amorphous InGaZnO_x (In/Ga/Zn molar ratio 4/1/1), In atom (bonded to 6 O at 2.10 to 2.37 Å), quenched structure 6, no defects by HSE06 on r²SCAN geometries (remark: such values missed their lab check, which had only other elements; a learned potential made the glass) => indium-115 quadrupolar coupling C_Q 222 MHz
wurtzite gallium nitride, calcium-vacancy pair (Ca(Ga)–v(Ga)), M_tot = 1 μ_B at q = -1, M_tot = 2 μ_B at q = -2, metastable state at q = -2 by r2SCAN (remark: one charge is never the lowest (negative U); the pair isn't bound at some charges; one charge would lose its carrier to a band; from an extrapolated curve; such barriers missed their lab check, and real ones can be far lower) => Marcus barrier height for electron trapping at the defect with charge -1 0.28 eV, classical hole capture barrier at charge -2 from the configuration coordinate diagram 1.17 eV, hole capture barrier from Marcus theory (initial charge state -2) 0.63 eV
wurtzite-type Al₀.₈₆Sc₀.₁₄N(0001) capacitor with Ta-terminated TaN(111) electrodes at zero bias, 8 cation layers thick, ordered alloy with zigzag minority-cation chains, rock-salt TaN strained to match the film, abrupt single-domain model, interface with the polarization pointing toward it by r²SCAN+rVV10 (remark: not checked against measurements; an electrode reconstructed) => number of contacts from film Al to electrode N, normalized by interface area 1.6 per nm², minimum d(Al–N) across the interface (film Al, electrode N) 1.89 Å, interatomic distance averaged over Al(film)···N(electrode) contacts 1.89 Å, number of contacts from film N to electrode Ta, normalized by interface area 1.6 per nm², minimum d(N–Ta) across the interface (film N, electrode Ta) 2.47 Å, interatomic distance averaged over N(film)···Ta(electrode) contacts 2.47 Å
wurtzite ZnO (P63mc), Pd migration by the interstitial mechanism, path: the lowest for long-range travel within one plane, charge +1 by HSE06 (remark: not checked against measurements) => migration barrier 0.48 eV
S at the coincidence interface of Mo(110) with Ta-terminated WC-type TaN(0001), substituting on the most compressed Mo site, one solute atom per 1.05 nm², matched at 15:14 surface cells, rotated by 0.4°, TaN strained by 1.4% and -0.7% by r2SCAN (remark: not checked against measurements; an idealized interface, with no sites tried inside the TaN) => ΔE_seg (bulk Mo substitutional reference, negative = exothermic segregation) -0.08 eV
monoclinic hafnia, vacancy-vacancy pair (v(Hf)–v(O)), 3-fold Hf-coordinated O site, mean distance 2.08 Å, total magnetic moment 0 μB for q = -2 and 1 μB for q = -3, metastable configuration for q = -3 by HSE06 (remark: such barriers missed their lab check, and real ones can be far lower) => classical electron capture barrier at charge -2 from the configuration coordinate diagram 0.16 eV
bare Ge(100) in the p(2×2) buckled-dimer reconstruction, Si atom (bonded to 4 O) of intact adsorbed Si(OEt)4, adsorbate coverage of 0.78 per nm² by r²SCAN on r²SCAN+rVV10 geometries => initial-state Bader charge of Si (no core hole) 3.19 e, net Bader charge of the core-ionized silicon atom, core-hole charge included 3.40 e, extra electrons in the adsorbate's Bader volumes with the core hole relative to the ground state (overestimate of charge transfer) 0.15
zinc-blende indium phosphide (F4̄3m, No. 216), beryllium-phosphorus pair (Be(In)–P(In)), charge state +1, Cs symmetry by PBEsol at r²SCAN's lattice (remark: further local modes may be missing; the cell may be too small) => ⟨d(Be–P)⟩ (defect Be, 3 neighbors, 64-site cell, 1 k-point) 2.241 Å, mean separation of the defect's phosphorus atom from 4 neighbouring phosphorus atoms in a cell of 64 lattice sites sampled at one k-point 2.282 Å
uncovered (111) face of palladium, C atom (in C6H14NSi; bonded to H, N and 2 C; one of 2 alike) of reacted SiH3(NiPr2) (split into C6H14NSi (on Pd) and 3 × H (on Pd)), adsorbate coverage of 0.95 per nm² by r²SCAN ΔSCF on r²SCAN+rVV10 geometries (remark: not checked against measurements; other products may be lower; the hole is probably overscreened in this small cell; a charge-transfer final state, so the main line may lie higher) => core-level C 1s binding-energy shift (relative to C bonded to H, N and 2 C in gaseous SiH3(NiPr2), after adding the adsorbate-free surface's work function) -0.25 eV, final-state (screening) part of the C 1s shift (relative to C bonded to H, N and 2 C in gaseous SiH3(NiPr2), after adding the adsorbate-free surface's work function) -1.56 eV
clean TiN(100), N atom (in C6H18N3Zr; bonded to 2 C and Zr) of the adsorbed product of the step Zr(NMe2)4 → Zr(NMe2)3* + NMe2*, adsorbate coverage of 0.86 per nm² by PBEsol ΔSCF on r²SCAN+rVV10 geometries (remark: its lab check passed, but had no case like this; the program warned about the relaxation's electronic state; the product may have lower forms; the hole is probably overscreened in this small cell) => N 1s core-level binding energy (CLBE, Fermi-level reference, aligned to one measured peak) 399.00 eV, ΔEB(N 1s) relative to the substrate line 1.57 eV
clean Ge(001)-2×1, reaction GeH4(g) → GeH3* + H* (dissociative adsorption; GeH3 goes to the B atom and H to the Ge atom) at the two atoms of one dimer (bare Ge and bare B), 2.56 nm² cell by RPBE//r²SCAN+rVV10 (remark: r2SCAN+rVV10 missed its lab check on barriers; a barrierless path may exist; one fragment hasn't reached its own site; the saddle may be that of another motion) => activation energy from the adsorbed state 0.15 eV, apparent activation energy (TS relative to the separated reactants) 0.28 eV, overall barrier height, largest energy difference between any state and a later, higher one 0.28 eV
an adlayer of NO on Ir(100), 1.19 nm² cell by r²SCAN+rVV10//rev-vdW-DF2 (remark: a forced packing, past saturation) => E_ads per adsorbate at 14.3 nm⁻² (average, negative = bound) -2.06 eV, E_ads per adsorbate at 15.1 nm⁻² (average, negative = bound) -1.81 eV
OH/4H-SiC(0001) (1 ML, Si on-top sites), band of the Si-O stretch of OH bonded to Si (the lower in wavenumber of 2 such; 11 modes per cell), supercell cross-section 1.0 nm² by rev-vdW-DF2 (remark: an idealized termination) => bond length averaged over the stretching bonds 1.670 Å
SiHI₂(ads) on (Co,Si)-terminated CoSi(100) (Si precoverage = 13.7 atoms/nm²), cell cross-section 1.17 nm^2 by RPBE//rev-vdW-DF2 (remark: the same calculation in rev-vdW-DF2 missed its lab check on clean surfaces) => ΔEf (vs. HI(g), SiH₄(g), H₂(g)) -1.76 eV, adsorption energy relative to that on the clean surface (positive = destabilized) 0.72 eV
β-silicon nitride (P6₃/m, No. 176), aluminum-hydrogen pair (Al(Si)–Hᵢ), M_tot = 0 μ_B at q = 0, M_tot = 1 μ_B at q = -1, metastable state at q = 0 by r2SCAN (remark: one charge is never the lowest (negative U); this method missed its lab check) => (0/1-) CTL above the VBM 3.77 eV, (0/1-) CTL below the CBM 1.22 eV
wurtzite AlN (P63mc), Si on Al's site next to a vacancy of N, net spin 1 μB at charge +1 and 0 μB at charge 0 by DD-r²SCAN (remark: such values missed their lab check) => vertical optical emission energy, conduction band to defect, charge +1 before capture 1.48 eV, Franck-Condon photoionization energy for electron release from charge 0 3.11 eV, vertical emission energy for radiative capture of a hole by the defect in charge state 0 3.53 eV, vertical hole photoionization energy of the defect in charge state +1 5.17 eV
gas-phase DEA to Y(iPr)Cl₂ giving YCl₂⁻ + the isopropyl radical by CCSD(T)//ωB97X-D3(BJ) (remark: not checked against measurements) => thermodynamic threshold energy at 0 K 1.02 eV
protolysis reaction RhF₆(g) + (CH₃)₃CNH₂(g) → Rh((CH₃)₃CNH)F₅(g) + HF(g) by transition-state theory with Eckart tunneling on ωB97M-V//ωB97X-D3(BJ) (remark: this method missed its lab check on rates; in ωB97M-V at 300 °C it's limited by collisions, so only an upper bound; overstated, as the saddle lies below the reactants) => log10 of the high-pressure-limit rate constant (cm³ molecule⁻¹ s⁻¹) at 100 °C -9.5, log10 of the high-pressure-limit rate constant (cm³ molecule⁻¹ s⁻¹) at 200 °C -9.5, log10 of the high-pressure-limit rate constant (cm³ molecule⁻¹ s⁻¹) at 300 °C -9.4, log10 of the high-pressure-limit rate constant (cm³ molecule⁻¹ s⁻¹) at 400 °C -9.4
isolated Nb atom on defective free-standing ML 1T-SnS₂ (one V_S, upper S sublayer), at its energetically most favourable site by r²SCAN+rVV10 (remark: the spin state depends on the k-mesh) => Hirshfeld spin population of Nb, N↑ − N↓ 0.19 μB, total magnetisation 1 μB
OsF₆ in the solid state, Pnma molecular crystal, 4 f.u. per primitive cell by rev-vdW-DF2 (remark: the crystal's vibrations may need more k-points; the crystal's electronic state is unsure) => lowest Γ-point optical phonon wavenumber 26 1/cm
gaseous ScCl3(thf), name: trichloro(tetrahydrofuran)scandium by B2GP-PLYP-D3(BJ)//ωB97X-D3(BJ) (remark: not checked against measurements) => ionisation energy (vertical) 10.77 eV, adiabatic ionization energy 9.79 eV, adiabatic electron affinity (AEA) 0.33 eV, anion vertical detachment energy 1.14 eV
reaction Cu(hfac)(vtms)* + H* → Cu(vtms)* + Hhfac* on Al/Cu-terminated η2-CuAl(001) (axes b < c < a), Hhfac: hexafluoroacetylacetone (enol), hfac: hexafluoroacetylacetonate, vtms: vinyltrimethylsilane, SiC5H12 by harmonic transition-state theory on optB88-vdW//rev-vdW-DF2 (remark: the same calculation in rev-vdW-DF2 missed its lab check on barriers; the saddle is only one stage's, and another may be higher; DFT didn't follow the whole path) => log10 k_fwd (s⁻¹ per site, unit coverages) at 200 °C -3.7, log10 k_fwd (s⁻¹ per site, unit coverages) at 300 °C -0.8, log10 k_fwd (s⁻¹ per site, unit coverages) at 400 °C 1.2, log10 of the site-normalized backward rate constant in s⁻¹ at unit coverages, 300 °C 2.1
near-interface V_N in a pseudomorphic Al₀.₂₅Ga₀.₇₅N/GaN(0001) heterostructure, 1.6 Å into the GaN from interface 1, the Ga face, (0001), of GaN against Al0.25Ga0.75N, total charge +2, reaction: H in the N vacancy → the vacancy + H on a nearby anion by r²SCAN + harmonic transition-state theory (remark: one path at one site in one model; only H's modes are counted; no tunnelling; not checked against measurements) => forward H/D kinetic isotope effect at 125 °C 1.1, forward H/D kinetic isotope effect at 400 °C 1.3, KIE (kH/kD) of the reverse reaction at 125 °C 4.0, KIE (kH/kD) of the reverse reaction at 400 °C 2.4
a-InGaO (In:Ga = 2:1), O atom (neighbours In at 2.05 Å (which has 5 O), In at 2.13 Å (6 O), In at 2.17 Å (6 O)), defect-free quenched configuration #6, spectral broadening 1 eV, measured ZnO peak used as the energy calibration standard by LAK with a full core hole on r²SCAN geometries (remark: not checked against measurements; a learned potential made the glass) => O K-edge absorption cross section at the 1st of 2 peaks 0.98 Mb, maximum cross-section σ_max of O K-edge absorption peak 2 of 2 0.85 Mb